Computed values

Compound, Space group, Method, Remark, Energy of the lowest non-ferromagnetic order relative to the ferromagnetic state [meV per magnetic atom]
Ti₁₀NbV₁₇S₄₈, C2/m, r2SCAN, the magnetic order is undecided, 2
SrCaCoAlO5, P212121, r2SCAN, -, -74